- CH3C(CH2)CH3 adsorbed on Mo(321): detailed balance with unit sticking on RPBE//rev-vdW-DF2 (remark: the same calculation in rev-vdW-DF2 missed its lab check on binding energies) log10 k_des (s⁻¹) at 200 °C 8.8, log10 k_des (s⁻¹) at 300 °C 10.2, log10 k_des (s⁻¹) at 400 °C 11.1
- MgCl2(s) [R-3m], etch reaction MgCl2(s) + 2 CO(g) → MgCl2(CO)2(g): ωB97M-V//r2SCAN+rVV10 (remark: only r2SCAN+rVV10 has a lab check's verdict) overall energy of reaction per atom etched 1.93 eV
- amorphous In-Mg oxide (In:Mg = 5:1): r2SCAN meta-GGA (remark: a learned potential made the glass; not checked against measurements) share of linked metal-oxygen polyhedra that share a corner 69 %, share of linked metal-oxygen polyhedra that share an edge 29 %, share of linked metal-oxygen polyhedra that share a face 1 %
- the gas-phase reaction MoOCl4 + Si(OH)(OSiH3)3 → MoO(OH)Cl3 + SiCl(OSiH3)3, second reactant: a molecular model of a lone silanol; surface modeled: silica: PBE0-D3(BJ)//ωB97X-D3(BJ) (remark: not checked against measurements) ΔHr(T = 298 K) 16.3 kJ/mol
- hydroxylated monoclinic HfO2(001), with 7.6 bridging OH per nm², band of the bend of OH bonded to two Hf (mixed with the bend of OH bonded to three Hf; the 4th highest in wavenumber of 5 such; one mode per cell) at the reacting site after the step O-H* + HfCl4 → O-HfCl3* + HCl, 1.1 nm² cell: r2SCAN+rVV10 (remark: such values missed their lab check in r2SCAN+rVV10; the product may have lower forms; less sure, as it couples to atoms that were held) ω_harm 616 cm⁻¹
- diamond-cubic Ge [Fd-3m], substitutional Pt impurity, μ_tot(q = +1) = 1 μB, μ_tot(q = 0) = 0 μB: HSE06 hybrid DFT (remark: the spin is unsure; such barriers missed their lab check, and real ones can be far lower) Marcus electron-capture barrier, q = +1 1.05 eV, classical thermal barrier for hole capture from the 1D configuration-coordinate model, starting charge state 0 0.01 eV, Marcus barrier for hole capture in charge state 0 0.01 eV
- bare TiN(100), bis(ethylbenzene)molybdenum adsorbed on a full inhibitor layer of pyridine (bound by pyridine → C5H4N* + ½ H2; 4.5 per nm²), 1.78 nm² cell: r2SCAN+rVV10 (remark: not checked against measurements; a structure isn't fully relaxed; its electronic state is in doubt) molecular adsorption energy (negative if bound) -0.70 eV
- amorphous InGaZnO4, O atom (bonded to 3 In, 1 Ga and 1 Zn; 3.94 Å from the defect) at an O vacancy (charge +2; the missing O was bonded to 1 In, 1 Ga and 2 Zn; nearest metals Zn at 1.9 Å, Ga at 2.1 Å, Zn at 2.5 Å, In at 3.0 Å and Ga at 3.1 Å): LAK on r2SCAN geometries (remark: such values missed their lab check; a learned potential made the glass) C_Q(¹⁷O) 2.09 MHz
- protonation of adsorbed acac by N2H4* to form Hacac* and NH2NH* on Ru(10-15), Hacac: acetylacetone (enol), acac: acetylacetonate: harmonic transition-state theory on rev-vdW-DF2 (remark: this method missed its lab check on barriers) log10 k_fwd (s⁻¹ per site, unit coverages) at 200 °C 7.9, log10 k_fwd (s⁻¹ per site, unit coverages) at 300 °C 8.7, log10 k_fwd (s⁻¹ per site, unit coverages) at 400 °C 9.4, log10 of the reverse rate constant in s⁻¹ at 300 °C, per site at unit coverages 10.0
- the gas-phase dissociative ionization e⁻ + GaCl2(OSiH3) → GaCl(OSiH3) + Cl⁺ + 2 e⁻: PBE0-D3(BJ)//ωB97X-D3(BJ) (remark: not checked against measurements) thermochemical onset at 0 K 17.08 eV
- clean Cu(111) surface, reaction [C11H19O2]* + HfCp(NMe2)3 → NMe2* + [C11H19O2]Hf(C5H5)(NMe2)2* (HfCp(NMe2)3 = (cyclopentadienyl)tris(dimethylamido)hafnium) at a full inhibitor layer of 2,2,6,6-tetramethyl-3,5-heptanedione (enol) (bound by Hthd → C11H19O2* + ½ H2; 1.3 per nm²), in-plane cell area 1.48 nm²: r2SCAN+rVV10 (remark: not checked against measurements; a product has no bond to the surface, and might desorb) reaction energy with the products still adsorbed, referenced to the separated reactants -1.65 eV
- decomposition of adsorbed Al(Me-amd)(CH3) to adsorbed Al(Me-amd) and CH3 fragments on the Al/Ni termination of NiAl(110), Me-amd: N,N'-dimethylacetamidinate: harmonic transition-state theory on r2SCAN+rVV10//rev-vdW-DF2 (remark: the same calculation in rev-vdW-DF2 missed its lab check on barriers) log10 k_fwd (s⁻¹) at 200 °C 4.6, log10 k_fwd (s⁻¹) at 300 °C 6.0, log10 k_fwd (s⁻¹) at 400 °C 7.1, log10 of the reverse rate constant in s⁻¹ at 300 °C, per site at unit coverages 8.8
- the aqueous equilibrium [Sn(NH3)2(H2O)2]²⁺ ⇌ [Sn(NH3)2(OH)(H2O)]⁺ + H⁺: PBE0-D3(BJ)/SMD//B3LYP-D4 with no outer waters and a literature proton hydration energy (remark: the same calculation in ωB97M-V/SMD missed its lab check; the method's mean absolute error on like measurements is 4.1 log units) pK_a at 25 °C 3.3
- amorphous In-Ga-Zn-O (In:Ga:Zn = 5:1:3), In atom (bonded to 5 O; 2.44 Å from the defect) at interstitial H (charge -1; as a hydroxyl; nearest metals In at 2.4 Å, In at 2.6 Å, In at 2.6 Å, Ga at 2.7 Å and In at 3.0 Å): HSE06 on r2SCAN geometries (remark: such values missed their lab check, which had only other elements; a learned potential made the glass; the structure isn't a minimum in HSE06; it may ionize in a larger cell; metals trap two of the electrons, and in HSE06 such forms are almost never as stable as charge +1) ¹¹⁵In nuclear quadrupole coupling constant (C_Q) -93 MHz
- SiO2 on the polar faces of Al0.25Ga0.75N, Ga atom (bonded to 1 H at 1.53 Å and 3 N at 1.97 to 1.99 Å; 0.7 Å into the Al0.25Ga0.75N from the interface at the metal face (0001) of Al0.25Ga0.75N) in a stack: r2SCAN ΔSCF on HSE06 geometries (remark: atoms' shifts narrowly missed their lab check; one small model of the interface) Ga 2p binding energy shift relative to the average inside the Al0.25Ga0.75N layer -0.40 eV
- a shorted capacitor of tetragonal (P4mm) KNbO3 (001) between Rh(001) electrodes, 17 cation planes thick, ending in KO, fcc Rh strained to fit the film, abrupt single-domain model: r2SCAN+rVV10 (remark: not checked against measurements) through-thickness strain in the middle of the film relative to bulk strained to the same in-plane lattice -0.5 %, mean bulk cation–anion polar displacement along the out-of-plane direction 0.14 angstrom
- decomposition of the HF adsorbate to F and H adatoms on silicon-terminated NbSi2(10-12): rev-vdW-DF2 length of the breaking F-H bond in the transition state 1.22 angstrom, imaginary frequency of the transition state (magnitude, rigid slab) 920 cm⁻¹, q_Bader(ads) at the TS -0.50 e, ZPE difference between transition state and initial state -0.13 eV
- gas-phase dissociative ionization e⁻ + Ti(NH2)(NMe2) → Ti(NMe2)⁺ + NH2 + 2 e⁻: ωB97M-V//ωB97X-D3(BJ) (remark: not checked against measurements; a structure keeps a stray imaginary mode) thermochemical onset at 0 K 9.86 eV
- ferroelectric orthorhombic (Pca2_1) Hf0.5Zr0.5O2(111) sandwiched between short-circuited N-terminated VN(111) electrodes, 6 cation planes thick, ordered alloy, rock-salt VN strained to fit the film, abrupt single-domain model, polarization counted from cubic fluorite, at the interface that the polarization points away from: r2SCAN+rVV10 (remark: not checked against measurements; the electrode is strained by up to 6.9%; an electrode reconstructed) areal number density of film Zr to electrode V contacts 2.2 per nm², minimum Zr(film)–V(electrode) interatomic distance d_min 3.67 angstrom, mean interfacial bond length between film Zr and electrode V 3.67 angstrom
- zinc-blende Si0.5Ge0.5, Se incorporated on the Si sublattice, chemically ordered alloy, total spin moment of 1 μ_B in the +1 charge state and 0 μ_B in the 0 charge state: HISS (remark: such values missed their lab check) full width at half maximum of the emission band at 0 K for electron capture at charge +1 0.06 eV, emission linewidth at 0 K for hole capture by the 0 charge state 0.06 eV
- amorphous ternary oxide containing indium and gallium in a mole ratio of 1 to 1, O atom (of a hydroxyl; neighbours Ga at 2.06 Å (which has 5 O), In at 2.25 Å (5 O); H at 0.980 Å; 0.98 Å from the defect) at interstitial H (charge -1; as a hydroxyl; nearest metals Ga at 2.5 Å, In at 2.6 Å, Ga at 2.8 Å, In at 3.2 Å and In at 3.3 Å): LAK on r2SCAN geometries (remark: such values missed their lab check; a learned potential made the glass; metals trap two of the electrons, and in HSE06 such forms are almost never as stable as charge +1) C_Q(¹⁷O) -5.39 MHz, electric-field-gradient (EFG) asymmetry η 0.56
- wurtzite GaN with Zn on 6.25% of the cation sites and compensating vacancies on 2.08% of the N sites, zero stress, single Ga45Zn3N47 SQS, homogeneous polarization switching via the nonpolar h-BN-like phase: r2SCAN+rVV10 (remark: this method missed its lab check; real films switch at far lower fields) forward-switching intrinsic Ec, from the steepest gradient of the energy–polarization path 41.6 MV/cm, intrinsic coercive field from max. dE/dP along the path, backward switching 41.8 MV/cm
- pristine RuAl(110), Cl atom (in Cl3Nb; bonded to Nb, and to Ru of the surface) of reacted NbCl5 (split into Cl3Nb (on Al and Ru) and 2 × Cl (on Al and Ru)), areal coverage of 1.00 per square nanometer: RPBE ΔSCF on r2SCAN+rVV10 geometries (remark: its lab check passed, but had no case like this; other products may be lower) Cl 2p3/2 binding energy (referenced to the Fermi level, calibrated to one measured line) 198.79 eV
- monoclinic ZrO2, Fe incorporated on the Zr sublattice, charge +2, spin 3, about C1 symmetry, nucleus: Zr with 7 O at 2.04 to 2.28 Å, 3.13 Å from the atom with the most spin: PBEsol on HSE06 geometries (remark: hardly checked against measurements for such a metal; not a gapped ground state in this method; the isotropic part lacks core polarization) axial hyperfine parameter b of ⁹¹Zr (defined by A∥ = a + 2b) -0.56 MHz